Computed values

Ge(100)-(2×1):H, one H per surface dimer atom, reaction Ge-H* + Ta(NMe2)5 → Ge-Ta(NMe2)4* + HNMe2 (ligand exchange on a hydrogen-ended surface), 1.28 nm² cell | r2SCAN+rVV10 | r(Ta-Ge), bond formed, in the product geometry 2.90 Å